Calculated properties

- BaIr2As2 (No. 139): DFT (PBEsol) bulk modulus 96 GPa
- Mn2TiS4 (C2/m): DFT (PBEsol) bulk modulus 82 GPa
- La4AlInO (No. 107): SevenNet-0 (machine-learned potential) bulk modulus 53 GPa
- BaLaSb (No. 139): DFT (r2SCAN) bulk modulus 34 GPa
- ordered Ga0.25Al0.75As0.5Sb0.5 (No. 156): DFT (PBEsol) bulk modulus 59 GPa
- ZnGaNS (No. 26): DFT (PBEsol) bulk modulus 119 GPa
- Sc2Ga3AlN6 (No. 12): DFT (PBEsol) bulk modulus 222 GPa
- LiMnIrO6 (No. 149): PET-OMat-S (machine-learned potential) bulk modulus 57 GPa
- ordered In0.125Ga0.875Sb (No. 42): PET-OMat-S (machine-learned potential) bulk modulus 41 GPa
- Cs5CuSb2 (No. 166): SevenNet-0 (machine-learned potential) bulk modulus 16 GPa
- BeHgS2 (No. 31): DFT (r2SCAN) bulk modulus 71 GPa
- Pd6Cu5Ge (Cmmm): DFT (PBEsol) bulk modulus 186 GPa